Calculated properties

Within r2SCAN, TiAu4In in Pmmm, #47 is found to have a closest Au–Au contact distance of 2.76 angstrom, a nearest-neighbour bond length d(Ti–Au) of 2.83 angstrom and a nearest-neighbour bond length d(Au–In) of 2.91 angstrom. Within r2SCAN+rVV10, ScInGeBr6 in P312, #149 is found to have a nearest-neighbour bond length d(Sc–Br) of 2.66 angstrom, a nearest-neighbour bond length d(Ge–Br) of 2.78 angstrom and a nearest-neighbour bond length d(In–Br) of 3.21 angstrom. Within r2SCAN, Na2HoWO4(PO4) in Ibca is found to have a nearest-neighbour bond length d(P–O) of 1.53 angstrom, a nearest-neighbour bond length d(W–O) of 1.77 angstrom, a nearest-neighbour bond length d(Ho–O) of 2.26 angstrom and a nearest-neighbour bond length d(Na–O) of 2.27 angstrom. Ta2W3 in P4/mmm, #123 was studied in r2SCAN, where its closest W–W contact distance equals 2.75 angstrom and its nearest-neighbour bond length d(Ta–W) equals 2.78 angstrom. Within r2SCAN+U+rVV10, MoOF in C2/m, #12 is found to have a nearest-neighbour bond length d(Mo–O) of 2.05 angstrom and a nearest-neighbour bond length d(Mo–F) of 2.20 angstrom. Within r2SCAN, Sc2Ga3Al in P63/mmc, #194 is found to have a closest Ga–Ga contact distance of 2.55 angstrom, a nearest-neighbour bond length d(Ga–Al) of 2.67 angstrom and a nearest-neighbour bond length d(Sc–Ga) of 3.08 angstrom. Within r2SCAN, Ce2NBr in P63/mmc is found to have a nearest-neighbour bond length d(Ce–N) of 2.52 angstrom and a nearest-neighbour bond length d(Ce–Br) of 3.20 angstrom. Ti3Ni2Si4 in C2/m, #12 was studied in r2SCAN, where its nearest-neighbour bond length d(Ni–Si) equals 2.17 angstrom and its nearest-neighbour bond length d(Ti–Si) equals 2.58 angstrom.